First-principles data

crystal, symmetry, case, method, remark, result
TiSi2, Fddd, "dissolved Pt, element-rich limits at μi = μi(pure element) or where a vacancy formation energy reaches zero, other compounds neglected", r²SCAN, not checked against measurements, "Ti-rich equilibrium activation enthalpy of interstitial diffusion, with its most stable site as the zero of energy 2.77 eV; Si-rich equilibrium activation enthalpy of interstitial diffusion, with its most stable site as the zero of energy 2.93 eV"
Ta2N, P-31m, "dissolved Li, element-rich limits at μi = μi(pure element) or where a vacancy formation energy reaches zero, other compounds neglected", RPBE on r2SCAN geometries, not checked against measurements, "Ta-rich equilibrium activation enthalpy of interstitial diffusion, with its most stable site as the zero of energy 4.88 eV; N-rich equilibrium activation enthalpy of interstitial diffusion, with its most stable site as the zero of energy 6.05 eV"
HfN, Fm-3m, "dissolved Pt, rich limits set by the pure elements or spontaneous vacancies, ignoring other compounds", r²SCAN, not checked against measurements, "Hf-rich equilibrium activation enthalpy of interstitial diffusion, with its most stable site as the zero of energy 8.18 eV; N-rich equilibrium activation enthalpy of interstitial diffusion, with its most stable site as the zero of energy 7.69 eV"